We ran HSE06 on r2SCAN geometries on an In atom (bonded to 6 O; 2.96 Å from the defect) at interstitial H (charge -1; as a hydroxyl; nearest metals Ga at 2.3 Å, Zn at 2.5 Å, Zn at 2.6 Å, In at 3.0 Å and Zn at 3.1 Å) in amorphous phase of InGaZnO4 (3 K/ps quench) (remark: such values missed their lab check, which had only other elements; a learned potential made the glass; it may ionize in a larger cell; metals trap two of the electrons, and in HSE06 such forms are almost never as stable as charge +1) and found that its ¹¹⁵In C_Q is -260 MHz.
When InGaZnO4 (R3m) with Si on 11.1% of the In sites (1.4×10²¹ cm⁻³) (crystal with Ga and Zn in separate layers, periodic array of neutral dopants, at the undoped r2SCAN lattice, no spin-orbit coupling) is calculated with TASK on r2SCAN geometries (remark: the same calculation in HSE06 missed its lab check), the m*_opt ∥ c (undoped host, rigid bands, same n) is 0.557 m_e and the in-plane (⊥ c) electron optical mass for the rigid-band host at equal carrier concentration is 0.444 m_e.
We ran ωB97M-V/SMD//B3LYP-D4 on the aqueous Si(OH)3-OSiH3 + HF reaction (Si–O cleavage, SiO2 cluster model) (1 further explicit water, etchant at 1 mol/L, associative path) (remark: this method missed its lab check; the change with temperature is unreliable) and found that its Δ‡G at 80 °C (greatest increase from the reactants or any preceding local minimum) is 82.3 kJ/mol and its log10(k_Eyring/s⁻¹) per bond at 80 °C with 1 mol/L etchant is 0.7.
We ran scalar-relativistic r2SCAN on a single gas-phase pair of neutral Cr and Bi atoms (lowest electronic state found) and found that its ε_HOMO(R = 0.3 Å) is -2.41 eV, its ε_HOMO(R = 0.35 Å) is -2.46 eV, its ε_HOMO(R = 0.4 Å) is -3.01 eV, its ε_HOMO(R = 0.45 Å) is -3.79 eV, its ε_HOMO(R = 0.5 Å) is -4.93 eV and its ε_HOMO(R = 0.6 Å) is -4.33 eV.
We ran PBE0-D3(BJ) on the gas-phase reaction Ta(NEt2)5 → TaH(NEt2)4 + EtN=CHMe (remark: not checked against measurements) and found that its ΔH‡ (298 K), one step is 157.0 kJ/mol and its molar entropy of activation for one step at 298 K and 1 bar is 3 J/(mol K).
When HfCl4 on the α-Al2O3(1-102) facet, hydroxylated with 4.1 terminal and 4.1 bridging OH per nm² (coverage 0.82 per nm², intact) is calculated with r2SCAN+rVV10 (remark: a bond of the surface opens), the surface distortion energy is 2.82 eV, the deformation energy of the adsorbate is 3.59 eV, the interaction energy of the deformed adsorbate and surface is -9.82 eV, the nonlocal dispersion contribution to the adsorption energy is -0.72 eV, the zero-point vibrational energy difference upon adsorption is 0.05 eV and the harmonic wavenumber of the highest-frequency adsorbate mode is 395 1/cm.
We ran r2SCAN+rVV10 on the reaction O-H* + O-Si(SiCl3)Cl2* → (O)2Si(SiCl3)Cl* + HCl (later ligand exchange; following O-H* + Si2Cl6 → O-Si(SiCl3)Cl2* + HCl; the grafted Si is bonded to one O of the surface; SiCl3 = trichlorosilyl) on 2×1-reconstructed Si(100) with OH and H sharing each dimer and no alternation of the OH side along the row (1.18 nm² cell) (remark: not checked against measurements; includes a rearrangement after desorption; may be largely strain) and found that its desorption energy E_des (gaseous product) is -0.19 eV.
We ran HSE06 on r2SCAN geometries on an O atom (bonded to 3 In and 1 Zn; 2.73 Å from the defect) at an O vacancy (charge +2; the missing O was bonded to 3 In; nearest metals In at 2.1 Å, In at 2.6 Å, In at 3.4 Å, In at 3.5 Å and In at 3.5 Å) in indium zinc oxide (amorphous, 2 In per 1 Zn) (remark: such values missed their lab check; a learned potential made the glass) and found that its C_Q (e²qQ/h) of ¹⁷O is -3.08 MHz.
We ran optB88-vdW//rev-vdW-DF2 on the reaction cyclo[CCCH2CHCCHCHCH2]* + O* → cyclo[CCCH2CHCCCHCH2]* + OH* on Rh(211) (remark: the same calculation in rev-vdW-DF2 missed its lab check) and found that its activation barrier with respect to the separately adsorbed reactants is 1.26 eV.
We ran r2SCAN with semicore states on an O atom (bonded to 2 In and 2 Zn at 1.92 to 2.26 Å) in amorphous In-Ga-Zn-O (In:Ga:Zn = 5:1:6) (defect-free, quenched sample 4) (remark: such values missed their lab check; a learned potential made the glass; the sign means little, as η is near 1) and found that its C_Q (e²qQ/h) of ¹⁷O is -2.00 MHz.
When interstitial N in 4H-SiC in P63mc (net spin 1 μB at charge 0 and 0 μB at charge -1, in a metastable form at charge -1) is calculated with HISS (remark: such barriers missed their lab check, and real ones can be far lower), the height of the crossing point above the initial-state minimum in the configuration coordinate diagram, electron capture at q = 0 is 0.01 eV, the Marcus electron-capture barrier, q = 0 is 0.00 eV and the Marcus hole-capture barrier, q = -1 is 0.85 eV.
When the gas-phase dissociative ionization e⁻ + InPhCl2 → InPhCl + Cl⁺ + 2 e⁻ is calculated with ωB97M-V//ωB97X-D3(BJ) (remark: not checked against measurements), the 0 K thermochemical threshold energy is 16.98 eV.
We ran DD-PBE0 on r2SCAN geometries on an interstitial Ga impurity in hydrogenated silicon carbonitride dielectric (amorphous SiCN:H, [H] = 39 at.%) (mean over cells' lowest sites) (remark: not checked against measurements; the glass is a bond-switching model) and found that its transition level (+3/+1) above Ev is 0.73 eV and its donor level (+1/0) above Ev is 3.31 eV.
We ran r2SCAN+rVV10 on thiophene adsorbed on methylated amorphous SiO2 (a model of SiOCH), with 2.8 Si-CH3 and 1.4 OH per nm² (1.45 nm² cell) (remark: not checked against measurements; one patch of a glass that a learned potential made; the slab may have a lower form) and found that its molecular ΔE_ads (negative for binding) is -0.56 eV.
We ran ωB97M-V/C-PCM//B3LYP-D4 with no outer waters and a literature proton hydration energy on the dissociation equilibrium [Co(NH3)3(H2O)3]²⁺ ⇄ H⁺ + [Co(NH3)3(OH)]⁺ + 2 H2O in aqueous medium (remark: the same calculation in ωB97M-V/SMD missed its lab check) and found that its acid dissociation exponent at 25 °C is 6.8.
When the formation of [Sn(NH3)(H2O)5]²⁺ from [Sn(H2O)5]²⁺ and NH3 in water is calculated with LC-ωPBE-D3(BJ)/SMD//B3LYP-D4 with no outer waters (remark: the same calculation in ωB97M-V/SMD missed its lab check; the method's mean absolute error on like measurements is 8.8 log units), the log10 of the stability constant at 25 °C is 5.6.